Simulation summary

Task: estimate the r²SCAN+rVV10 on rescaled rev-vdW-DF2 geometries result for a substitutional Zr impurity at a lattice site 2.1 Å beneath the (0001) surface of Ru (remark: the same calculation in rev-vdW-DF2 missed its lab check on pure metals).
Answer: Zr-for-Ru substitution energy vs. solid zirconium and ruthenium -0.77 eV and solute segregation energy (zero at the corresponding site 4.2 Å deep, negative where this site is more stable) -0.52 eV

Q: What does RPBE on rescaled rev-vdW-DF2 geometries give for substitutional Zn at the Ti site 1.0 Å below the Si-terminated C54-TiSi2(111) surface (lattice parameters a < b < c) (remark: the same calculation in rev-vdW-DF2 missed its lab check on pure metals; the clean surface is partly reconstructed)?
A: The Zn-for-Ti substitution energy vs. solid zinc and titanium is 2.08 eV and the solute segregation energy (zero at the corresponding site 4.7 Å deep, negative where this site is more stable) is -1.22 eV.

Task: estimate the RPBE on rescaled rev-vdW-DF2 geometries result for N in place of one Ti atom 0.4 Å below the Si/Ti-terminated TiSi(210) surface (axes b < c < a, N relaxes off the site) (remark: the same calculation in rev-vdW-DF2 missed its lab check on pure metals).
Answer: formation energy of substitutional N at the Ti site relative to NH3(g) − 3/2 H2(g) and Ti(s) 3.19 eV and solute segregation energy (zero at the corresponding site 5.1 Å deep, negative where this site is more stable) -1.04 eV

Task: estimate the r²SCAN+rVV10 on rescaled rev-vdW-DF2 geometries result for substitutional As at the Co site 0.2 Å below the Al/Co-terminated CoAl(110) surface (As shifts off the site during geometry optimization) (remark: the same calculation in rev-vdW-DF2 missed its lab check on pure metals; the slab may have a lower magnetic state).
Answer: energy to replace one cobalt atom with arsenic, referred to gaseous AsH3 less 3/2 H2 and to ferromagnetic solid cobalt -0.99 eV and solute segregation energy (zero at the corresponding site 4.1 Å deep, negative where this site is more stable) -3.65 eV

Q: What does RPBE on rescaled rev-vdW-DF2 geometries give for Sb_Si in Mo3Si(110) (Si termination, depth 3.2 Å) (remark: the same calculation in rev-vdW-DF2 missed its lab check on pure metals)?
A: The formation energy of substitutional Sb at the Si site relative to SbH3(g) − 3/2 H2(g) and Si(s) is 0.89 eV.

Task: estimate the r²SCAN+rVV10 on rescaled rev-vdW-DF2 geometries result for a substitutional S impurity at a lattice site 1.2 Å beneath the (110) surface of Rh (S shifts off the site during geometry optimization) (remark: the same calculation in rev-vdW-DF2 missed its lab check on pure metals).
Answer: formation energy of substitutional S on the Rh site relative to H2S(g) − H2(g) and Rh(s) -1.60 eV and solute segregation energy (zero at the corresponding site 5.2 Å deep, negative where this site is more stable) -2.53 eV

Task: estimate the r²SCAN+rVV10 on rescaled rev-vdW-DF2 geometries result for the (110) face of molybdenum with one platinum atom incorporated substitutionally in its first atomic layer (remark: the same calculation in rev-vdW-DF2 missed its lab check on pure metals).
Answer: Pt-for-Mo substitution energy vs. solid platinum and molybdenum -0.98 eV and solute segregation energy (zero at the corresponding site 4.4 Å deep, negative where this site is more stable) -1.32 eV

Q: What does PBEsol on r²SCAN geometries give for Cu_Ta in a-TaC (mean across local environments, one per site) (remark: not checked against measurements; a learned potential made the glass)?
A: The substitution energy relative to bulk Cu and bulk Ta is 2.84 eV.

Task: estimate the rev-vdW-DF2 result for Mn in place of one Cu atom in the top plane of the Cu(111) surface (remark: this method missed its lab check on pure metals).
Answer: substitution energy relative to an isolated Mn atom and bulk Cu -3.39 eV and solute segregation energy (zero at the corresponding site 4.1 Å deep, negative where this site is more stable) 0.04 eV

Q: What does r²SCAN+rVV10 on rescaled rev-vdW-DF2 geometries give for Mg_Al in Al3Ta(110) (Al termination, depth 5.3 Å) (remark: the same calculation in rev-vdW-DF2 missed its lab check on pure metals)?
A: The Mg-for-Al substitution energy vs. solid magnesium and aluminum is 1.08 eV.

Task: estimate the r²SCAN+rVV10 on rescaled rev-vdW-DF2 geometries result for a substitutional Ta impurity at a lattice site 2.3 Å beneath the (111) surface of Pd (remark: the same calculation in rev-vdW-DF2 missed its lab check on pure metals).
Answer: Ta-for-Pd substitution energy vs. solid tantalum and palladium -3.53 eV and solute segregation energy (zero at the corresponding site 4.5 Å deep, negative where this site is more stable) -0.30 eV

Q: What does BEEF-vdW on rescaled rev-vdW-DF2 geometries give for the Mg_Nb defect 1.2 Å beneath the Si-terminated (10-12) surface of NbSi2 (remark: the same calculation in rev-vdW-DF2 missed its lab check on pure metals)?
A: The Mg-for-Nb substitution energy vs. solid magnesium and niobium is 1.15 eV and the solute segregation energy (zero at the corresponding site 4.1 Å deep, negative where this site is more stable) is -1.82 eV.